Simulation summary

CCHCHCHCHC* → CHCHCHC* + CHC* on Mo(110) by r²SCAN+rVV10//rev-vdW-DF2 (remark: not checked against measurements) → reaction energy (each species adsorbed separately) -1.02 eV
methylated amorphous SiO2 (a model of SiOCH), with 2.8 Si-CH3 and 1.4 OH per nm², reaction [C4H11O3Si]* + Ru(tmm)(CO)3 → [C4H11O3Si]Ru(tmm)(CO)2* + CO (Ru(tmm)(CO)3 = tricarbonyl(trimethylenemethane)ruthenium) at a full inhibitor layer of butyltrihydroxysilane (bound by Si(nBu)(OH)3 → SiC4H11O3* + H*; 2.8 per nm²), less one molecule per cell,, 1.45 nm² cell by rev-vdW-DF2//r²SCAN+rVV10 (remark: not checked against measurements; one patch of a glass that a learned potential made; the slab may have a lower form) → reaction energy (from the separated reactants to the adsorbed products) 0.81 eV, reaction energy (from the separated reactants to the separated products) 0.93 eV
W(110) (clean surface), reaction HfCl4 → HfCl3* + Cl* at a full inhibitor layer of pyridine (bound by pyridine → C5H4N* + ½ H2; 4.7 per nm²), less one molecule per cell,, 1.48 nm² supercell by optB88-vdW//r²SCAN+rVV10 (remark: not checked against measurements; the inhibitors move aside, over an unknown barrier) → reaction energy (from the separated reactants to the adsorbed products) -0.84 eV
elementary step SiCl$_{2}$N(CH$_{3}$)$_{2}$* → SiClN(CH$_{3}$)$_{2}$* + Cl* on the Si-terminated (011) surface of MnP-type RhSi (axes b < a < c) by optB88-vdW//rev-vdW-DF2 (remark: not checked against measurements) → reaction energy (each species adsorbed separately) -0.40 eV